Simulation summary

compound & space group & case & method & remark & result \\
\hline
FeWBaP$_2$ & I$\bar{4}$m2 & - & PET-OMat-S (machine-learned potential) & without LO-TO splitting & highest Γ-point phonon frequency 353 1/cm \\
Ag$_3$RuSc$_4$(110) slab & P4/mmm & 4.6 Å film & DFT-r2SCAN & - & theoretical E$_g$ 0.00 eV \\
SnPd$_2$Ti(100) slab & I4/mmm & 4.3 Å film & DFT-HSE06 & - & electron work function 4.30 eV \\
MgCd2SSe2 & Cmc21 & (010) surface, 7.3 Å film & DFT-HSE06 & - & surface energy 0.36 J/m^2 \\
Zr$_4$ScN$_4$ & I4/m & - & r2SCAN+SOC & doubtful: it includes the strain energy of another functional's geometry & ΔE$_f$ -1.80 eV per atom \\
Zr4CuP & P4/mcc & B substituting for P, 1 in 4 & DFT-r2SCAN & - & a-axis length 6.472 angstrom; unit cell dimension c 5.343 angstrom; doped-site bond distance d$_{avg}$, averaged over the 10 nearest neighbours 2.680 angstrom; atomic volume change ΔΩ/Ω$_0$ -1.021 % \\
La2W2O9 & P-1 & Eu substituting for La (site 1 of 2), 1 in 4 & SCAN+rVV10 & - & total magnetic moment per cell 6 Bohr magnetons; maximum local spin moment 6.043 Bohr magnetons \\
RhSbS$_3$ & P2$_1$/m & atomically thin sheet, 3 layers & rVV10 & doubtful: the gap is so narrow that the bands may be crossed or inverted & theoretical E$_g$ 0.10 eV \\